crystal  symmetry  functional  cell parameter a [angstrom]  unit cell dimension b [angstrom]  c lattice constant [angstrom]  density ρ [g/cm^3]  average nearest-neighbor distance [angstrom]  β (conventional cell) [degrees]
Ge2SiN4  Pm  DFT (PBEsol)  7.908  3.024  7.913  4.646  1.786  120.0